* [GeF(OH)₂]− in water, singlet trigonal-pyramidal species: B3LYP-D4/C-PCM with no outer waters highest harmonic wavenumber 3795 cm-1
* aqueous [Ti(C4H4O6)(H2O)4]⁺, octahedral, doublet, ligand bound by 1 alcohol O and 1 carboxyl O, protonated at alcohol O and carboxyl O; ligand, in any protonation state: L-tartrate: B3LYP-D4/C-PCM with no outer waters highest harmonic wavenumber 3826 cm-1
* [MoO(C₃H₂O₄)(OH)(H₂O)₂]⁰(aq), distorted octahedral, doublet, ligand bound by 2 carboxyl O; ligand, in any protonation state: malonate: B3LYP-D4/C-PCM with no outer waters highest harmonic wavenumber 3831 cm-1
* [TiCl(OH)₂(H₂O)₃]⁰(aq), S = 1/2 state in an octahedral environment: B3LYP-D4/C-PCM with no outer waters highest harmonic wavenumber 3824 cm-1
* [Ru(C₄H₃O₆)(OH)(H₂O)₂]⁰(aq), octahedral, triplet, ligand bound by 1 alcohol O and 2 carboxyl O, protonated at alcohol O; ligand, in any protonation state: L-tartrate: B3LYP-D4/C-PCM with no outer waters highest harmonic wavenumber 3792 cm-1
* [Ge(C₆H₅O₃)(OH)₃(H₂O)]⁰(aq), distorted octahedral, singlet, ligand bound by 1 carbonyl O and 1 phenolic O; ligand, in any protonation state: maltolate: B3LYP-D4/C-PCM with no outer waters highest harmonic wavenumber 3832 cm-1
* [WF₂(OH)₃(H₂O)]− in water, six-coordinate octahedral, total spin 1: B3LYP-D4/C-PCM with no outer waters highest harmonic wavenumber 3820 cm-1
* [Ni(HO₂)(H₂O₂)(O₂)(H₂O)₃]⁰(aq), octahedral, quartet, ligand bound by 2 O and 1 OH, protonated at O ×2 and coordinated O; ligand, in any protonation state: peroxide: B3LYP-D4/C-PCM with no outer waters (remark: a ligand is largely a radical, so the oxidation state is only formal) highest harmonic wavenumber 3828 cm-1
* [Ti(C₆H₄O₂)(OH)(H₂O)₄]+ in water, pentagonal bipyramidal, singlet, ligand bound by 2 phenolic O; ligand, in any protonation state: catecholate: B3LYP-D4/C-PCM with no outer waters highest harmonic wavenumber 3828 cm-1
* [Sn(C₃H₂O₄)(OH)]− in water, distorted trigonal pyramidal, singlet, ligand bound by 2 carboxyl O; ligand, in any protonation state: malonate: B3LYP-D4/C-PCM with no outer waters highest harmonic wavenumber 3789 cm-1
* aqueous species Mn(C₆H₄O₂)₂(H₂O)²⁻, distorted trigonal bipyramidal, sextet, ligand bound by 4 phenolic O; ligand, in any protonation state: catecholate: B3LYP-D4/C-PCM with no outer waters highest harmonic wavenumber 3809 cm-1
* [Ca(C₃H₃O₄)(H₂O)₆]+ in water, dodecahedral, singlet, ligand bound by 2 carboxyl O, protonated at carboxyl O; ligand, in any protonation state: malonate: B3LYP-D4/C-PCM with no outer waters highest harmonic wavenumber 3851 cm-1